Simulation summary

the reaction Mo(EtCp)* + O* → Mo* + cyclo[C(CH2CH3)(O)CHCHCHCH]* on Mo(110) / optB88-vdW//rev-vdW-DF2 (remark: the same calculation in rev-vdW-DF2 missed its lab check; a lower path, on which other bonds change too, may exist) / activation energy Ea (reference: reactants adsorbed separately): 2.66 eV
alpha-quartz silica (space group P3221, #154), sulfur on the oxygen site next to boron on the silicon site, charge 0, C1 symmetry, local vibrational mode: the highest of 4, mainly a stretch of O-B / HSE06 at r2SCAN's lattice (remark: its lab check passed, but had no case like this) / harmonic wavenumber: 1354 cm-1